Computed values

* Ti2Rh2BiSb [Pm, monoclinic]: DFT-r2SCAN calculated electronic band gap 0.91 eV
* BaMg4Ag2 [R-3m, rhombohedral]: DFT-r2SCAN (remark: metallic, and in good metals electrons carry most of the heat) Pugh ratio (K/G) 2.31, longitudinal sound velocity vL 3.73 km s⁻¹, transverse elastic wave velocity vt 1.96 km s⁻¹, vm 2.19 km s⁻¹, characteristic Debye temperature Θ 219 K, κ_min 0.48 W/mK
* Sc3Cu3Ge2Si [P-62m, hexagonal]: DFT-r2SCAN unscreened Drude plasma frequency ħω_p 1.81 eV, lowest of the three principal unscreened plasma energies 1.46 eV, first (lowest) plasmon energy 16.63 eV, αs (opaque sample) 50 %, T_lum (film thickness 10 nm) 25 %, spectral width of the indefinite-permittivity range 0.00 eV
* Mg2InSbO6 [R3, rhombohedral]: DFT-r2SCAN bulk elastic modulus 167 GPa
* V2NiPd3 [Pmm2, orthorhombic]: DFT-r2SCAN V 3d PDOS at EF (states/eV/V atom) 0.95, Ni 3d PDOS at EF (states/eV/Ni atom) 0.57, Pd 4d PDOS at EF (states/eV/Pd atom) 0.23
* Sc3Pt4Si4 [Immm, orthorhombic]: DFT-r2SCAN average Bader charge of Sc 1.63 e, average Bader charge of Pt -1.51 e, average Bader charge of Si 0.29 e
* Ac2AlN3 [Cmce, orthorhombic]: DFT-r2SCAN number of 2p electrons per nitrogen atom in filled states 4.1, nitrogen 2p band centre (filled states only, valence band top at zero) -1.66 eV
* Al4CO4 [Cmc21, orthorhombic]: r2SCAN shifted to the HSE06 gap refractive index in the long-wavelength limit 1.75, electronic dielectric constant 3.06, index of refraction at 589 nm 1.77, optical anisotropy Δn in the long-wavelength limit 0.019, 589 nm birefringence 0.020, V-number 42; vs experimental value: Al4CO4 (orthorhombic): refractive index = 1.985 (at 589 nm, least principal value)
* CaIr2Al9 [I41/amd, tetragonal]: DFT-r2SCAN ε″ (interband, 0.5 eV) 66, ε″ (interband, 0.75 eV) 46, ε″ (interband, 1 eV) 32, ε″ (interband, 1.25 eV) 30, ε″ (interband, 1.5 eV) 32, ε″ (interband, 2 eV) 27
* FeRh6Zn [P4/mmm, tetragonal]: DFT-r2SCAN shear modulus of elasticity 93.3 GPa, Young's modulus 247 GPa, Poisson ratio (ν) 0.33, D_calc 11.3 g/cm^3, modulus of hydrostatic compression 237 GPa, universal elastic anisotropy index 1.3
* La2Au4Zn5 [Fmmm]: DFT-r2SCAN unscreened Drude plasma frequency ħω_p 3.47 eV, lowest of the three principal unscreened plasma energies 2.84 eV, first (lowest) plasmon energy 11.29 eV, plasmonic figure of merit −ε′/ε″ at 633 nm 0.25, αs (opaque sample) 38 %, T_lum (film thickness 10 nm) 28 %
* NaTbSi2O6 [P-1, triclinic]: DFT-r2SCAN (remark: 4f levels left out) pressure coefficient of the band gap dE_g/dP 37.5 meV/GPa, calculated bandgap volume deformation potential αV -2.86 eV, calculated V(∂Eg^dir/∂V) -3.05 eV, modulus of hydrostatic compression 76.2 GPa
* CaCoPoO5 [C2/c, monoclinic]: r2SCAN+U me*[010] 0.42 mₑ, electron effective mass perpendicular to the bc plane 0.47 mₑ, effective mass of electrons along the crystallographic c axis 0.66 mₑ
* MgTaRuRh [F-43m, cubic]: DFT-r2SCAN cell volume per atom 15.1 Å³/atom
* NdCu4P2 [Pnnm, orthorhombic]: DFT-r2SCAN (remark: 4f levels left out) calculated electronic band gap 0.00 eV
* Hf3Cu4Ga2 [C2/m, monoclinic]: DFT-r2SCAN DOS at EF with SOC 0.52 per eV per atom